Simulation summary

With r2SCAN+rVV10, we obtain for a neutral missing Y atom in Y₂ZnSe₄ (No. 227) (Y-rich chemical potentials) an E_form of 8.52 eV. Calculations on the (100) surface of SrTm2O4 (Pnma) (ending in half a plane of Sr over O, O, Tm2O, O, O, Tm2O, O, O, 2 Sr and O, from the bulk band edges) with DFT-HSE06 (remark: 4f levels left out) yield an electron affinity of -0.56 eV. With DFT-HSE06, we obtain for a (11-20)-oriented surface of rhombohedral barium titanate (top layer a half layer of O, then BaTiO, from the bulk band edges) an electron affinity of 2.97 eV. As measured, BaTiO3 (phase not stated) has an electron affinity of 3.82 eV (conduction band minimum relative to vacuum). Calculations on Mg at the Dy position in DyPSe₃S (No. 2) with DD-RSH-CAM (remark: 4f levels left out) yield a (-1/0) thermodynamic transition level above the valence band edge of 0.92 eV and a (-1/0) thermodynamic transition level below the conduction band edge of 1.63 eV. Calculations on a native Se interstitial in ScSbSe₃ (No. 160) with r2SCAN+rVV10 with HSE06 band edges (remark: further charges may be stable) yield a (-2/0) thermodynamic transition level above the valence band edge of 0.37 eV and a (-2/0) thermodynamic transition level below the conduction band edge of 0.87 eV. Calculations on a (100)-oriented surface of Y₃BiO₃ (No. 12) (top layer O, then YBi) with DFT-r2SCAN yield an outward shift δz of outer O atoms with respect to mid-slab of -0.13 angstrom. Calculations on Y at the Ba position in barium zinc fluoride (No. 36) with r2SCAN with HSE06 band edges yield a (-1/+1) thermodynamic transition level above the valence band edge of 5.59 eV and a (-1/+1) thermodynamic transition level below the conduction band edge of 1.55 eV. With DFT-r2SCAN, we obtain for the (10-11) surface of La2NiPd3Ga2 (P3m1) (ending in La over Pd and Pd) a work function Φ of 2.80 eV. Calculations on a Si-on-P antisite in BeSiP₂ (No. 122) with r2SCAN with HSE06 band edges yield a spectral width of the emission at T = 300 K (e⁻ capture, initial q = 0) of 0.31 eV. Calculations on a pair made of a missing Sc atom and Al at the Sc position in cubic scandium oxide with DFT-r2SCAN (remark: the host may rearrange around Al_Sc–v_Sc(+2); the host may rearrange around v_Sc(+2); a lower state of v_Sc(+2) may be missing) yield a binding energy Eb (positive = bound) for Al_Sc (q = 0) + v_Sc (q = +2) ⇌ (Al_Sc–v_Sc) (q = +2) of 0.54 eV. Calculations on a pair made of Ti at the Hf position and a Si-on-Hf antisite in hafnium silicate (No. 141) with DFT-r2SCAN (remark: Si_Hf–Ti_Hf(-4) may not be converged) yield a binding energy Eb (positive = bound) for Si_Hf (q = -2) + Ti_Hf (q = -2) ⇌ (Si_Hf–Ti_Hf) (q = -4) of -0.49 eV. Calculations on a (001)-oriented surface of LaYNiPd (No. 38) (top layer Y, then Ni) with DFT-r2SCAN yield a work function Φ of 2.79 eV. With DFT-r2SCAN, we obtain for a (110)-oriented surface of cobalt dicyanamide (No. 58) (top layer N, then 2 C) a computed band gap at the surface of 0.86 eV. With DFT-r2SCAN, we obtain for a pair made of O at the S position and Cl at the S position in 2H-molybdenum disulfide (No. 194) a (0/+1) thermodynamic transition level above the valence band edge of 0.63 eV. With DFT-HSE06, we obtain for Nd at the Cu position in I-copper tungsten sulfide (remark: further charges may be stable; 4f levels left out) a (+1/+2) thermodynamic transition level above the valence band edge of 1.03 eV, a (+1/+2) thermodynamic transition level below the conduction band edge of 1.30 eV, a (0/+1) thermodynamic transition level above the valence band edge of 1.93 eV and a (0/+1) thermodynamic transition level below the conduction band edge of 0.40 eV. With r2SCAN+rVV10 with HSE06 band edges, we obtain for a native P interstitial in Sr₂ZnP₂ (No. 72) a (-1/+1) thermodynamic transition level above the valence band edge of 0.67 eV and a (-1/+1) thermodynamic transition level below the conduction band edge of 0.73 eV. Calculations on N at the O position in barium zirconium borate (No. 148) with r2SCAN with HSE06 band edges yield a N_unpaired (q = +1) of 2, a N_unpaired (q = 0) of 1 and a N_unpaired (q = -1) of 0.00. Calculations on BiMnO(AsO4) (P-1) with r2SCAN+U yield a mean atomic volume of 13.9 A^3/atom. With r2SCAN with HSE06 band edges, we obtain for a missing Te atom in RhGeTe (No. 61) (remark: further charges may be stable) a N_unpaired (q = +2) of 0.00 and a N_unpaired (q = +1) of 1. With DFT-HSE06, we obtain for Zr on Sc's site in Sc2WO6 (P42/mnm) (remark: further charges may be stable) a (0/+1) thermodynamic transition level above the valence band edge of 3.28 eV and a (0/+1) thermodynamic transition level below the conduction band edge of 0.65 eV. Calculations on a pair made of Al at the Hf position and Al at the Hf position in m-hafnium oxide with DFT-HSE06 (remark: the host may rearrange around Al_Hf–Al_Hf(+2); a lower state of Al_Hf–Al_Hf(+2) may be missing; the host may rearrange around Al_Hf(+1)) yield a binding energy Eb (positive = bound) for Al_Hf (q = +1) + Al_Hf (q = +1) ⇌ (Al_Hf–Al_Hf) (q = +2) of 2.14 eV. With DFT-r2SCAN, we obtain for a (110)-oriented surface of Ta₄Rh₅Sb₅ (No. 82) (top layer a half layer of Sb, then Rh, from the bulk band edges) an ionization potential of 4.87 eV. Calculations on a neutral missing O atom in Zr₃GeO₈ (No. 121) (Wyckoff position 8i (0.21, 0.21, 0.41), O-rich limit) with DFT-r2SCAN yield an E_form of 4.39 eV. Calculations on a neutral missing Au atom in Nb₃Au₂ (No. 139) (Au-rich chemical potentials) with DFT-r2SCAN yield an E_form of 1.79 eV. With DFT-HSE06, we obtain for a missing Zn atom in Zn₂Si₂AsP₃ (No. 5) (remark: further charges may be stable) a (-2/-1) thermodynamic transition level above the valence band edge of 0.68 eV and a (-2/-1) thermodynamic transition level below the conduction band edge of 1.22 eV. With r2SCAN+rVV10 with HSE06 band edges, we obtain for As vacancy in Ge3As2Se6 (R-3m) (remark: Its formation energy is below zero at every Fermi level, so either the crystal takes up this defect in bulk, or a competing phase that would limit it isn't listed) a (-1/0) thermodynamic transition level above the valence band edge of 0.00 eV, a (-1/0) thermodynamic transition level below the conduction band edge of 0.57 eV, a (-2/-1) thermodynamic transition level above the valence band edge of 0.00 eV, a (-2/-1) thermodynamic transition level below the conduction band edge of 0.57 eV, a (-3/-2) thermodynamic transition level above the valence band edge of 0.01 eV and a (-3/-2) thermodynamic transition level below the conduction band edge of 0.56 eV. With DFT-r2SCAN, we obtain for a (001)-oriented surface of Ag₃SeF₈ (No. 21) (top layer a half layer of AgF₂, then Ag) a mean in-plane tensile surface stress of 0.2 N/m. With DFT-r2SCAN, we obtain for a (001)-oriented surface of Ca₂Cu₂Ga (No. 71) (top layer Ca, then Cu₂Ga) an outward shift δz of outer Ca atoms with respect to mid-slab of -0.11 angstrom. Calculations on O on As's site in Al2SbAs (I-42d) (in the growth that favours it most) with r2SCAN+rVV10 with HSE06 band edges (remark: further charges may be stable) yield a defect formation energy E^f for a mid-gap Fermi level of 2.97 eV. With DFT-HSE06, we obtain for a (100)-oriented surface of ordered AlAs₀.₅P₀.₅ (No. 115) (top layer AlP, then AlAs, from the bulk band edges) an electron affinity of 3.99 eV. With r2SCAN+rVV10 with HSE06 band edges, we obtain for a missing Cs atom in CsNaTe (No. 129) (remark: further charges may be stable) a N_unpaired (q = 0) of 1 and a N_unpaired (q = -1) of 0.00. Calculations on the (111) surface of Co2TiGe (Fm-3m) (ending in half a plane of Ti over Co) with DFT-r2SCAN yield a mean in-plane tensile surface stress of 2.0 N/m.